amorphous InGaZnO$_4$, Zn atom (bonded to 5 O; 3.88 Å from the defect) at interstitial H (charge -1; as H on metal; nearest metals Ga at 1.6 Å, In at 2.5 Å, In at 2.8 Å, In at 3.1 Å and Ga at 3.2 Å) | r²SCAN (remark: such values missed their lab check; a learned potential made the glass; usually not the lowest form at this charge) | ⁶⁷Zn quadrupolar coupling constant C_Q: 15.7 MHz | EFG tensor asymmetry: 0.05
gallium monoarsenide (GaAs), sodium substituting for gallium, charge -2, no free-carrier scattering, 1e20 defects/cm³ | r²SCAN + T-matrix and Boltzmann transport (remark: this method missed its lab check on dopants that give free carriers; the defect's scattering is probably a little low) | k$_L$ (T = 300 K, boundary scattering length 20 nm): 5.17 W m⁻¹ K⁻¹ | k$_L$ (T = 300 K, boundary scattering length 100 nm): 9.27 W m⁻¹ K⁻¹ | k$_L$ (T = 300 K, boundary scattering length 1000 nm): 14.0 W m⁻¹ K⁻¹
fcc Cu Σ9 (221)[1$\bar{1}$0] symmetrical tilt grain boundary containing Si, substituting for Cu, 1.3 solute atoms per nm² | r²SCAN + Landauer transport (remark: this method missed its lab check on pure metals' clean boundaries; may not be converged) | additional specific resistance due to the solute: 0.014 fΩ m² | specific resistance: 0.264 fΩ m² | ⟨R⟩, average electron reflection probability: 23.1 % | area-normalized Landauer conductance: 0.8765 ×10¹⁵ S/m²
hafnium dioxide (HfO$_2$) (No. 29), missing hafnium atom, charge -3, spin 1/2, about C1 symmetry, nucleus: Hf with 7 O at 2.03 to 2.26 Å, 3.2 Å from the atom with the most spin | HSE (remark: this charge is never the stable one; the electron may be partly the host's own; the isotropic part lacks core polarization) | hafnium-177 hyperfine interaction tensor eigenvalue closest to zero: -2.81 MHz | ¹⁷⁷Hf A-tensor eigenvalue of intermediate magnitude: -2.89 MHz | hafnium-177 hyperfine interaction tensor eigenvalue farthest from zero: -3.23 MHz